Computed values

[r²SCAN-D4//ωB97X-D3(BJ)] homogeneous gas reaction in which SnH(CH3)3 and BH3 swap ligands to yield SnH2(CH3)2 and BH2CH3 (remark: not checked against measurements): ΔH‡(298 K) relative to separated reactants on the singlet surface = 11.1 kJ/mol
[TASK on r²SCAN+rVV10 geometries] short-circuited Ru(0001)/HfO2(111)/Ru(0001) capacitor with a polar Pca2_1 film, 6 cation planes thick, hcp Ru strained to fit the film, abrupt single-domain model, polarization counted from cubic fluorite, with 1/2 N added for each outermost cation at its top interface, at the bottom electrode (remark: the same calculation in r2SCAN+rVV10 missed its lab check; includes any change in the interface's bonding): change in electron barrier height on polarisation reversal (pointing away from the electrode minus towards it) = -0.16 eV
[harmonic transition-state theory on RPBE//rev-vdW-DF2] SiH3Cl* → SiH3* + Cl* on Si-terminated tetragonal WSi2(112) with 14.5 preadsorbed Si atoms/nm², A = 1.24 nm² (remark: the search may have missed a lower arrangement of the layer): log10 of the fraction of gas-phase collisions with the surface that lead to reaction at 300 °C = -8.6
[PBEsol on HSE06 geometries] θ-Al2O3 (C2/m), Hf on Al's site next to interstitial H, charge -1, spin 1/2, on the Al site with 6 O at a mean 1.93 Å, about Cs symmetry, nucleus: O with 3 Al at 1.77 to 1.82 Å, 3.48 Å from the atom with the most spin: ¹⁷O isotropic hyperfine coupling constant = -71.8 MHz, axial component of the ¹⁷O hyperfine tensor, (A∥ − A_iso)/2 = -7.66 MHz, ¹⁷O quadrupole coupling constant = 3.25 MHz, Voronoi spin population of the atom = 0.056 electrons
[r²SCAN on HSE06 geometries] HfZrO4 (Pc), N on O's site next to Sc on Hf's site, polar orthorhombic phase, Hf and Zr in alternate (001) planes, charge +3, spin 1/2, on the O site with 2 Hf and 1 Zr at a mean 2.11 Å, about C1 symmetry, nucleus: O with 1 N at 1.35 Å, 1 Sc at 2.25 Å and 2 Zr at 2.31 to 2.45 Å, 1.35 Å from the atom with the most spin: ¹⁷O quadrupole coupling constant = -12.4 MHz, Voronoi spin population of the atom = 0.146 electrons
[r²SCAN] α-Ga2O3 (R-3c) with 1.56 at.% of the Ga sublattice occupied by Nb (6.5×10^20 cm^-3), periodic dopants in charge state q = 0, undoped lattice parameters from r2SCAN, w/o SOC (remark: the same calculation in HSE06 missed its lab check; dopant states pin the Fermi level, so the carrier count is an estimate): rigid-band electron optical effective mass of the undoped host at equal carrier density = 0.301 m₀, rigid-band unscreened plasma energy of the pristine host at equal electron density = 0.826 eV
[HSE06] beta-Si3N4 (P63/m), C on Si's site next to C on Si's site, net spin 0 μB at charge -2 and 1 μB at charge -3, in a metastable form at charge -2 (remark: it has rearranged away from the named sites; one charge is never the lowest (negative U)): mass-weighted lattice relaxation ΔQ between the -2 and -3 charge states = 3.89 amu^½ Å, maximum atomic displacement between charge states -2 and -3 = 0.81 Å
[HSE06 ΔSCF] Si(001) with an overlayer of Si3N4, N atom (bonded to 1 H at 1.02 Å and 2 Si at 1.77 to 1.79 Å; bonded to the added H; 0.4 Å into the Si from the interface) at interstitial H (charge +1; 0.4 Å into the amorphous Si3N4 from the interface) in a stack (remark: atoms' shifts narrowly missed their lab check; one small model of the interface; a bond of the stack has broken): N 1s core-level shift (CLS) referenced to the same atom in the defect-free cell = 0.70 eV
[harmonic transition-state theory on optB88-vdW//rev-vdW-DF2] MoF6* + BH2* → MoF5* + BH2F* on Mo(111) (remark: the same calculation in rev-vdW-DF2 missed its lab check on barriers; the path may rise further; only an estimate, as no saddle converged): base-10 logarithm of the per-site forward rate constant in s⁻¹ at 200 °C and unit coverages = 8.3, base-10 logarithm of the per-site forward rate constant in s⁻¹ at 300 °C and unit coverages = 8.8, base-10 logarithm of the per-site forward rate constant in s⁻¹ at 400 °C and unit coverages = 9.2, 300 °C reverse rate constant per site at unit coverages, log10(k/s⁻¹) = -2.1
[r²SCAN] interstitial Ru in amorphous TiSi2O6, total charge +2, sample mean over the set of cells (remark: a learned potential made the glass): Bader charge of Ru at the transition state of migration = 1.21 e, net spin moment at the migration saddle point = 1 μ_B, distance between Ru and the closest neighboring atom in the activated state of migration = 2.00 Å, saddle-point strain energy of the amorphous network during migration = 2.42 eV
[r²SCAN with semicore states] amorphous In-Zn oxide (In:Zn = 1:3), Zn atom (bonded to 4 O at 1.94 to 2.05 Å) (the lower in coupling of 2 such), defect-free, quenched sample 5 (remark: such values missed their lab check; a learned potential made the glass): zinc-67 quadrupolar coupling C_Q = 14.3 MHz
[r²SCAN+rVV10] bare Co(0001) surface, surface Co atom (bonded to 9 Co, and to C and O of the adsorbate; level with the adsorbate-free surface's top heavy atom; one of 2 alike) beside intact adsorbed CoCp(CO)2, 1.19 nm⁻² coverage: d_min(Co–Co) = 2.41 Å, Co-Co bond length (max) = 2.52 Å, distance from surface Co to the bonded C atom of the adsorbate = 2.04 Å, distance from surface Co to the bonded O atom of the adsorbate = 2.15 Å
[PBEsol] Cu (Fm-3m), foreign Mg atom on the (111) crystal face, top-layer Mg_Cu substitution at the foot of the A step, unreconstructed (557) vicinal with 12.4 Å wide terraces, 1 Mg per 7.6 Å of step (remark: converged only to about 0.04 eV): ΔΦ relative to the clean surface = 0.03 eV
[DD-PBE0 on HSE06 geometries] cubic In2O3, As incorporated on the O sublattice, charge +2, spin 1/2, about C1 symmetry, nucleus: O with 4 In at 2.12 to 2.25 Å, 2.95 Å from the atom with the most spin (remark: this charge is never the stable one): ¹⁷O isotropic hyperfine coupling constant = -17.3 MHz, axial component of the ¹⁷O hyperfine tensor, (A∥ − A_iso)/2 = -9.10 MHz, ¹⁷O quadrupole coupling constant = 2.03 MHz, Voronoi spin population of the atom = 0.056 electrons
[ωB97X-D3(BJ)] the transition state of the gas-phase ligand exchange MoOF4 + SiCl4 → MoOClF3 + SiCl3F, singlet path: bond-breaking Mo···F distance = 2.01 Å, MBO(Mo–F) for the breaking bond = 0.48, bond-breaking Si···Cl distance = 2.14 Å, MBO(Si–Cl) for the breaking bond = 0.87, r(Mo–Cl) for the bond being formed = 2.60 Å, Mayer bond order (MBO) of the Mo–Cl bond being formed = 0.52
[RPBE//rev-vdW-DF2] reaction AlH(CH3)2* → AlH(CH3)* + CH3* on Al-terminated RuAl(100) precovered with 3.1 (Cp) per nm², A = 1.61 nm² (remark: this method puts whole depositions too far uphill; an adsorbed state may be short-lived): surface reaction energy ΔE, each adsorbate in its own cell = 0.36 eV
[r²SCAN] amorphous phase of In-Ga-Zn-O with 1:3:2 cation stoichiometry, In atom (bonded to 6 O; 3.98 Å from the defect) at an O vacancy (charge +2; the missing O was bonded to 1 In and 2 Ga; nearest metals In at 2.2 Å, Ga at 2.4 Å, Ga at 2.8 Å, Ga at 2.9 Å and Zn at 3.0 Å) (remark: such values missed their lab check, which had only other elements; a learned potential made the glass): ¹¹⁵In NMR quadrupolar coupling parameter C_Q = -181 MHz, quadrupolar asymmetry = 0.63
[r²SCAN ΔSCF on HSE06 geometries] amorphous Al2O3 on an amorphous InGaZn4O7 substrate, Ga atom (bonded to 4 O at 1.81 to 1.96 Å; 2.9 Å from the defect's centre; 0.1 Å into the amorphous InGaZn4O7 from the interface) at an O vacancy with added F (charge +1; 0.3 Å into the amorphous Al2O3 from the interface) in a stack (remark: atoms' shifts narrowly missed their lab check; one small model of the interface): Ga 2p binding energy shift relative to the average inside the defect-free amorphous InGaZn4O7 = 1.42 eV
[transition-state theory on RPBE with PBEsol's prefactor] lone copper adatom on a pseudomorphic Ru monolayer film on Pt(111) (remark: not checked against measurements; the added element's arrangement is assumed; only a scale, as the barrier is under 3 kT): surface-diffusion hop rate per path, lowest-barrier direction, 400 °C = 1.8e+11 s⁻¹
[r²SCAN on r²SCAN+rVV10 geometries] clean (110) surface of GaAs, Cl atom (bonded to Ta; one of 5 alike) of intact adsorbed TaCl5, 0.74 nm⁻² coverage (remark: less sure, as electrons probably drifted into a level that the hole pulls down): Bader charge on Cl in the core-hole state, including the charge of the hole = 0.07 e, number of electrons gained by the adsorbate on core-hole formation from Bader analysis, which overestimates the charge transfer = 0.35
[PBE0-D3(BJ)//ωB97X-D3(BJ)] gas-phase ion-pair formation e⁻ + TeCl(OtBu) → TeCl⁻ + OtBu⁺ (rearranged) + e⁻ (remark: not checked against measurements): thermodynamic threshold (T = 0 K) = 5.86 eV
[r²SCAN] Ni3Si (Pm-3m), Cu hopping between interstitial positions: QTAIM (Bader) net atomic charge of Cu at the saddle point = -0.52 e, transition-state copper magnetic moment = 0 μ_B, transition-state relaxation volume = 20.4 Å3, nearest copper-nickel distance at the transition state = 2.11 Å, nearest copper-silicon distance at the transition state = 2.17 Å
[r²SCAN+rVV10] Ca adatom on free-standing O-doped 1H-MoSe2 monolayer (one upper-face Se replaced by O), at the transition state for crossing the sheet: distortion energy of the sheet = 6.33 eV
[HSE06] GaP, Si-O pair (Si_Ga–O_P), spin-1/2 center with charge -1 and roughly C1 symmetry (remark: this charge is never the stable one): N↑ − N↓ summed over all Ga atoms = 0.59 electrons, N↑ − N↓ summed over all O atoms = 0.03 electrons, N↑ − N↓ summed over all P atoms = 0.37 electrons, N↑ − N↓ summed over all Si atoms = 0.01 electrons
[DD-RSH-CAM] luzonite-type Ga0.75Al0.25As, Ta incorporated on the Ga sublattice, ordered alloy: zero-phonon line energy E_ZPL for capture of an electron by the defect with charge +1 = 1.17 eV, E_rel (e⁻ capture at q = +1) = 0.11 eV, mean energy of the phonons coupled to electron capture by a center of charge +1 = 30 meV, Huang–Rhys factor (lower bound) for electron capture in the +1 charge state = 3.6, classical energy barrier to non-radiative electron capture by the defect in charge state +1 = 2.57 eV, photoluminescence peak energy for radiative recombination of a conduction-band electron with the defect in charge state +1 = 1.06 eV
[RPBE on rescaled r²SCAN geometries] Ru2Al3 (I4/mmm), freestanding 0.87 nm thick membrane with (110) surface orientation, made, 4-layer slab (remark: not checked against measurements): E − E_bulk per atom at 0 K = 0.368 eV/atom, excess energy per unit nominal surface area at 0 K = 1.85 J/m2
[LDA] 1L α-In2Se3, in a form with sixfold metals and the middle anion off-centre, on its own relaxed lattice (remark: not checked against measurements): relative energy with respect to the polar structure = -44.20 meV per 5-atom cell
[PBEsol] wurtzite Al0.75Sc0.25N:O with 6.25% anion-site substitution and 2.08% of cation sites vacant for charge compensation, biaxially strained (-3%) (0001) film, single Al35Sc12N45O3 SQS, coherent polarization reversal through the layered hexagonal phase (remark: not checked against measurements): barrier height for polarization switching = 462.6 meV per formula unit, total energy change on polarization reversal with the dopant configuration frozen = 9.3 meV per formula unit
[r²SCAN with half a core hole] indium gallium oxide (amorphous, 3 In per 1 Ga), O atom (neighbours Ga at 1.90 Å (which has 5 O), In at 2.12 Å (5 O), In at 2.18 Å (6 O)), pristine structure from quench run 8, 1 eV line broadening, absolute energy scale set by the measured peak of ZnO (remark: such values missed their lab check; a learned potential made the glass): O K-edge absorption onset at a cross section of 0.25 Mb = 531.75 eV, E_centroid (O K-edge XAS, 528–548 eV) = 538.53 eV, photon energy of the 1st of 3 absorption maxima at the oxygen K edge = 534.1 eV, absorption peak position E_peak at the O K edge (peak 2 of 3) = 536.2 eV, E_peak (O K-edge absorption, peak 3 of 3) = 539.5 eV
[r²SCAN+rVV10//rev-vdW-DF2] CH2OH adsorbed on the Rh(111) surface with 1.9 preadsorbed EtCp ligands per nm², A = 1.57 nm² (remark: the same calculation in rev-vdW-DF2 missed its lab check on clean surfaces; the slab's lower magnetic state isn't used): formation energy referenced to gas-phase CH4, H2O and H2 = 1.02 eV
[HSE06] wurtzite GaN (P63mc), Cd on Ga's site next to Zn on Ga's site, charge -1, spin 1/2, about C1 symmetry, nucleus: Cd with 4 N at 2.15 to 2.22 Å, part of the defect, 2.22 Å from the atom with the most spin (remark: the isotropic part lacks core polarization): ¹¹¹Cd principal hyperfine coupling of smallest magnitude = 212 MHz, principal component of the ¹¹¹Cd A tensor intermediate in absolute value = 334 MHz, principal component of the ¹¹¹Cd A tensor largest in absolute value = 349 MHz
[transition-state theory with Eckart tunneling on PW6B95-D3(BJ)//ωB97X-D3(BJ)] gas-phase ligand exchange Rh(C2H4)2(acac) + AlCl3 → Rh(C2H4)2Cl + Al(acac)Cl2, acac: acetylacetonate (remark: not checked against measurements; overstated, as the saddle lies below the reactants; another path may be far faster): log₁₀ of the rate coefficient in cm³ molecule⁻¹ s⁻¹ at 100 °C in the high-pressure limit = -10.7, log₁₀ of the rate coefficient in cm³ molecule⁻¹ s⁻¹ at 200 °C in the high-pressure limit = -11.6, log₁₀ of the rate coefficient in cm³ molecule⁻¹ s⁻¹ at 300 °C in the high-pressure limit = -12.2, log₁₀ of the rate coefficient in cm³ molecule⁻¹ s⁻¹ at 400 °C in the high-pressure limit = -12.7